Simulation summary

alpha-Al2O3 (space group R-3c), Cu on Al's site, net spin 1 μB at charge -1 and 0 μB at charge -2 by r2SCAN -> offset ΔQ of the potential energy curve minima for charge states -1 and -2 3.97 amu^½ Å, maximum ionic displacement between the -1 and -2 charge states 0.46 Å
cubic Y2O3 (space group Ia-3), Al on Y's site, charge +1, spin 1/2, on the Y site with 6 O at a mean 2.28 Å, about C1 symmetry, nucleus: Al with 4 O at 1.82 to 1.88 Å, part of the defect, 2.89 Å from the atom with the most spin by HSE06 (remark: the isotropic part lacks core polarization) -> isotropic component of the aluminum-27 hyperfine interaction -4.84 MHz, ²⁷Al dipolar hyperfine coupling b (A$_∥$ = a$_{iso}$ + 2b) 0.39 MHz
cubic scandium oxide, N replacing O adjacent to a Sc vacancy, most favourable atomic arrangement for each defect charge by HSE06 (remark: not checked against measurements) -> (+2/+1) charge transition level above the VBM 2.28 eV, pressure coefficient of the (+2/+1) transition level relative to the valence band maximum -22 meV/GPa, pressure coefficient of the (+2/+1) transition level relative to the conduction band, as depth below the CBM 30 meV/GPa
*AlH$_2$ + *NiCl$_2$ → *AlH$_2$Cl + *NiCl on Al-terminated NiAl(100) by harmonic transition-state theory on optB88-vdW//rev-vdW-DF2 (remark: the same calculation in rev-vdW-DF2 missed its lab check on barriers; a lower minimum than the products' lies just after the saddle) -> log10 k$_b$ (s⁻¹ per site, unit coverages) at 300 °C 8.3
reaction Co(iPr-amd)2* → Co(CH3CH(CH3)NC(CH3)NC(CH3)CH3)(iPr-amd)* + H* on Co/Si-terminated CoSi(100) precovered with 2.6 CH3 per nm², 1.56 nm² cell, iPr-amd: N,N'-diisopropylacetamidinate by rev-vdW-DF2 (remark: this method missed its lab check on clean surfaces' barriers; the barrier may be far too high, as the path may not begin at the reactant's lowest pose) -> TS energy vs. gas-phase reactant -2.29 eV
cubic diamond (carbon), Fe substitutional, charge +1, spin 1/2, about D2d symmetry, nucleus: Fe with 4 C at 1.75 Å, part of the defect and with the most spin by r2SCAN on HSE06 geometries (remark: transition-metal guests' couplings missed their lab check; the orbital term is left out, and may be large) -> ⁵⁷Fe Fermi contact coupling 4.48 MHz, axial component T of the ⁵⁷Fe hyperfine tensor (A∥ = a$_{iso}$ + 2T) 19.3 MHz
monoclinic (P21/c) HfO2 with Si on 6.25% of the cation sites and Ti on 6.25% of the cation sites, stress-free, one quasi-random Hf28Si2Ti2O64 cell by LDA (remark: not checked against measurements; the polar phase is strongly distorted; a more distorted form of the stress-free monoclinic phase is lower) -> relative energy with respect to the ferroelectric Pca2_1 phase -45.4 meV per formula unit
surface dissociation step SiH$_3$N(CH$_3$)$_2$* + * → SiH$_2$N(CH$_3$)$_2$* + H* on Si/Ti-terminated Ti$_5$Si$_3$(0001) by harmonic transition-state theory on RPBE//rev-vdW-DF2 (remark: the program warned about an electronic state; it probably has a faster way to split) -> log10 of the forward rate constant in s⁻¹ at 200 °C 9.5, log10 of the forward rate constant in s⁻¹ at 300 °C 10.2, log10 of the forward rate constant in s⁻¹ at 400 °C 10.6, log10 k$_b$ (s⁻¹ per site, unit coverages) at 300 °C 0.2, reactive sticking coefficient at 300 °C (log10) 0.0
indium gallium oxide (amorphous, 1 In per 5 Ga), O atom (bonded to 4 Ga; 3.81 Å from the defect) at interstitial H (charge +1; as a hydroxyl; nearest metals Ga at 2.4 Å, Ga at 2.5 Å, Ga at 2.6 Å, Ga at 3.0 Å and Ga at 3.4 Å) by r2SCAN (remark: not checked against measurements; a learned potential made the glass; without the cell's charged background, about 0.2 eV higher per unit of positive charge; with the core hole its sign may differ) -> initial-state O 1s core-level binding energy shift relative to the O average in the defect-free film 1.00 eV, defect-induced initial-state shift in the O 1s binding energy of the same atom 0.11 eV
Al$_3$Pt$_2$ (space group P$\bar{3}$m1), freestanding 0.63 nm (01$\bar{1}$2) film, conduction along [2$\bar{1}$$\bar{1}$0] at 300 K, 9 atomic planes thick by PBEsol + non-self-consistent spin-orbit coupling on rescaled r2SCAN geometries (remark: not checked against measurements) -> width-normalized ballistic conductance at ΔE$_F$ = -0.2 eV 4.20 G₀/nm, width-normalized ballistic conductance at ΔE$_F$ = -0.1 eV 4.34 G₀/nm, width-normalized ballistic conductance at ΔE$_F$ = +0.1 eV 3.73 G₀/nm, width-normalized ballistic conductance at ΔE$_F$ = +0.2 eV 3.22 G₀/nm
3C-silicon carbide, Si self-interstitial, 3C polytype, charge +3, spin 1/2, about C3v symmetry, nucleus: Si with 4 C at 1.81 to 2.01 Å and 1 Si at 2.40 Å, 2.4 Å from the atom with the most spin, mean of 3 alike by PBEsol on HSE06 geometries (remark: the cell is far too small for this state; the isotropic part lacks core polarization) -> ²⁹Si isotropic hyperfine coupling constant -4.81 MHz, ²⁹Si dipolar hyperfine coupling T (A∥ = a$_{iso}$ + 2T) -2.42 MHz
gaseous SnMe3(NHMe), name: trimethyl(methylamido)tin by G0W0@ωB97X-D3(BJ)//ωB97X-D3(BJ) (remark: not checked against measurements) -> binding energy of occupied level 8 counted down from the HOMO, degenerate levels counted once 15.0 eV, binding energy of occupied level 9 counted down from the HOMO, degenerate levels counted once 16.1 eV, binding energy of occupied level 10 counted down from the HOMO, degenerate levels counted once 21.1 eV, binding energy of occupied level 11 counted down from the HOMO, degenerate levels counted once 21.9 eV, binding energy of occupied level 12 counted down from the HOMO, degenerate levels counted once 22.4 eV, binding energy of occupied level 13 counted down from the HOMO, degenerate levels counted once 26.3 eV
O vacancy decorated with 2 H atoms near the amorphous HfO$_2$/amorphous SiO$_2$ interface, 2.0 Å into the a-HfO$_2$ from interface 1 by HSE06 (remark: one site in one model; not checked against measurements) -> energy released on binding 2 free H atoms at constant charge 0 5.35 eV, binding energy against dissociation into 2 free H atoms (positive = bound), at E$_F$ = E$_C$ of amorphous HfO$_2$ 3.73 eV
equilibrium [Y(C$_6$H$_5$O$_2$)(H$_2$O)$_6$]²⁺ + H$_2$O ⇌ [Y(C$_6$H$_4$O$_2$)(H$_2$O)$_7$]⁺ + H⁺ in aqueous solution, ligand, in any protonation state: catecholate by LC-ωPBE-D3(BJ)/SMD//B3LYP-D4 with no outer waters and a literature proton hydration energy (remark: the same calculation in ωB97M-V/SMD missed its lab check; the method's mean absolute error on like measurements is 4.1 log units) -> pKa (25 °C) 11.2
the gas-phase abstraction Ru(chd)(CO)3 + Br → Ru(cyclo[CH2CHCHCHCHCH])(CO)3 + HBr, chd: 1,3-cyclohexadiene by ωB97X-D3(BJ) -> length of the reacting C–H bond in the first reactant 1.10 Å, Mayer bond index for the C-H bond that reacts in the first reactant 0.94, Ru partial charge in the first reactant (Hirshfeld scheme) 0.28 e, Hirshfeld charge of the reaction-site C atom in the first reactant -0.08 e
first transition state in the aqueous cleavage of the Hf-O bond of Hf(OH)3-OTi(OH)3 (a cluster model of doped or mixed HfO2) by F⁻, 3 further explicit waters, etchant at 1 mol/L, a path on which the metal first binds the new group; at this point: Hf-F forms by ωB97M-V/SMD//B3LYP-D4 -> forming-bond Hf–F Wiberg index 0.12
rearranged form of amorphous SiO2 with OH, after adsorbing 5.5 HF per nm², removal of one surface atom as SiF4(g), 1.45 nm² cell by r2SCAN+rVV10 (remark: not checked against measurements; a rebuilt layer, which a real surface needn't reach; an upper bound; one patch of a glass that a learned potential made) -> energy required for removal at the least strongly held site found, any ligands being taken from the surface 2.74 eV
hydroxylated monoclinic HfO2(-111), with 2.3 terminal OH and 2.3 bridging OH per nm², reaction O-H* + O-Ga(OH)2* → (O)2Ga(OH)* + H2O (condensation; following O-H* + GaMe3 → O-GaMe2* + CH4 and then O-GaMe2* + H2O → O-GaMe(OH)* + CH4 and then O-GaMe(OH)* + H2O → O-Ga(OH)2* + CH4; the grafted Ga is bonded to one O and one OH of the surface), 1.31 nm² cell by transition-state theory on ωB97M-V//r2SCAN+rVV10 (remark: not checked against measurements; the products lie above the transition state) -> log10 of the rate constant in s⁻¹ at 100 °C -6.0, log10 of the rate constant in s⁻¹ at 200 °C -2.1, log10 of the rate constant in s⁻¹ at 300 °C 0.4, log10 of the rate constant in s⁻¹ at 400 °C 2.2
gaseous Ta(iPr)F4, name: tetrafluoro(isopropyl)tantalum by binary-encounter-Bethe (BEB) theory on G0W0 levels//ωB97X-D3(BJ) (remark: not checked against measurements) -> peak electron-impact TICS 16.8 Å², electron impact energy at maximum σ$_{ion}$ 94 eV
gallium zinc oxide (amorphous, 2 Ga per 1 Zn), Ga atom (bonded to 4 O; to 5 O without the defect; 2.46 Å from the defect) at an O vacancy (charge +2; the missing O was bonded to 3 Ga; nearest metals Ga at 1.7 Å, Ga at 1.9 Å, Ga at 2.5 Å, Ga at 3.3 Å and Zn at 3.3 Å) by LAK on r2SCAN geometries (remark: such values missed their lab check; a learned potential made the glass; includes a lasting rearrangement of the glass) -> C_Q (e²qQ/h) of ⁷¹Ga 33.9 MHz
hydrogen interstitial (H_i) in a-InGaZnO$_4$ quenched at a rate of 3 K/ps, realization no. 7 of the 168-atom cell, electron chemical potential at the CBM, atomic reference ½H$_2$ by r2SCAN (remark: a learned potential made the glass; the activation energy is too high, to judge by measurements) -> ΔE$_f$(min) + ΔE$_m$(long-range) for charge state +1 0.19 eV
bare Co(0001), surface Co atom (bonded to 9 Co, and to C and O of the adsorbate; level with the adsorbate-free surface's top heavy atom) beside intact adsorbed CF3COOH, coverage 1.19 per nm² by r2SCAN+rVV10 -> min. Co-Co bond distance 2.39 Å, largest bond length d(Co–Co) 2.62 Å, Co–C bond length to the adsorbate 1.92 Å, Co–O bond length to the adsorbate 2.23 Å
gallium oxide (space group R$\bar{3}$c), corundum prototype, [0001] tensile test, uniaxial stress state by r2SCAN (remark: past the first instability in r2SCAN) -> separation of the gallium–oxygen neighbours most extended by the load at 12.5% applied tensile strain 2.149 Å, separation of the gallium–oxygen neighbours most extended by the load at 15% applied tensile strain 2.177 Å, separation of the gallium–oxygen neighbours most extended by the load at 17.5% applied tensile strain 2.213 Å, separation of the gallium–oxygen neighbours most extended by the load at 20% applied tensile strain 2.294 Å, separation of the gallium–oxygen neighbours most extended by the load at 21.2% applied tensile strain 2.331 Å, separation of the gallium–oxygen neighbours most extended by the load at 22.5% applied tensile strain 2.411 Å
gaseous Cu(NH2NH)(dmap), dmap: 1-dimethylamino-2-propoxide by ωB97M-V//ωB97X-D3(BJ) -> GS spin multiplicity 2